Computed values

aluminum monophosphide (F-43m), copper interstitial at an intrinsic-type stacking fault with (111) fault plane, charge q = +1, vs. its ground-state bulk site on the polar fault's lower-energy side by r²SCAN (VASP) (remark: not checked against measurements; uncertain by about 0.005 eV from the potential step across the fault) -> relative defect energy ΔE at a site neighbouring 3 P, 0.5 Å from the fault mid-plane on the anion-face side 0.234 eV, defect site energy at a distance of 1.5 Å from the central plane of the fault in the anion-face direction (coordination: 1 P, 1 Al) 0.393 eV, defect site energy at a distance of 1.6 Å from the central plane of the fault in the anion-face direction (coordination: 3 P, 3 Al) 0.417 eV, E<sub>site</sub> (1.6 Å from the fault midplane toward the cation face, neighbors: 3 P + 3 Al) 0.397 eV, site energy E<sub>site</sub> for a position adjacent to 3 P and offset 2.7 Å from the middle of the fault toward the cation-polar face 0.218 eV, relative defect energy ΔE at a site neighbouring 4 P, 4.4 Å from the fault mid-plane on the anion-face side 0.058 eV